Calculated properties

Formula & Symmetry & Method & Mean electron mass [m_e] \\
\hline
Fr$_4$MnSb$_2$Cl$_{12}$ & R$\bar{3}$m & r2SCAN+U+rVV10 & 0.78 \\
MnCl$_4$ & P2/c & r2SCAN+U+rVV10 & 3.80 \\
Ca2FeTaO6 & P21/c & r2SCAN+U & 4.80 \\
TlMgIO$_6$ & P312 & r²SCAN & 0.24 \\
KInF$_4$ & Pnma & r²SCAN & 0.64 \\
RhAsSe & P2$_1$3 & r²SCAN & 0.67 \\
RhF$_3$ & Pnma & r²SCAN & 3.10 \\
C$_4$H$_6$CuO$_6$ & P2$_1$/c & r2SCAN+rVV10 & 17.00 \\
MnZr$_4$(PO$_4$)$_6$ & R$\bar{3}$ & r2SCAN+U & 9.70 \\
SrNbO2N & I4cm & r²SCAN & 0.62 \\
ordered Rb$_{0.25}$K$_{0.75}$H & Pm$\bar{3}$m & r²SCAN & 0.56 \\
C$_{12}$H$_{14}$O$_2$S & P2$_1$ & r2SCAN+rVV10 & 2.80 \\
ZrPO$_4$ & Cm & r²SCAN & 1.90 \\
MnPtCl6 & C2 & r2SCAN+U+rVV10 & 2.30 \\
LiTlO & R-3m & r2SCAN+rVV10 & 0.89 \\
Fe2GeO4 & I41/a & r2SCAN+U & 0.38 \\